Computed values

InAsS$_3$ in Pnma, #62 by r2SCAN and r2SCAN+rVV10 => largest ω$_{LO}$ among the polar modes 366 cm⁻¹
BiMg$_2$ScO$_6$ in R3, #146, conduction-band electrons by r2SCAN + SOC => peak thermoelectric power factor per relaxation time at 300 K 2.9 ×10¹⁰ W/(m K² s), peak thermoelectric power factor per relaxation time at 600 K 7.9 ×10¹⁰ W/(m K² s), peak thermoelectric power factor per relaxation time at 900 K 13 ×10¹⁰ W/(m K² s)
orthorhombic BaH$_2$, conduction-band electrons by r2SCAN + SOC => 600 K Seebeck coefficient when doped to 1e+18 carriers per cubic centimeter -652 μV K⁻¹, 600 K Seebeck coefficient when doped to 1e+19 carriers per cubic centimeter -454 μV K⁻¹, 600 K Seebeck coefficient when doped to 1e+20 carriers per cubic centimeter -260 μV K⁻¹, 600 K Seebeck coefficient when doped to 1e+21 carriers per cubic centimeter -98 μV K⁻¹
MnCrVO$_4$ in Imma, #74 by r2SCAN+U => magnetic moment 0.14 Bohr magnetons per atom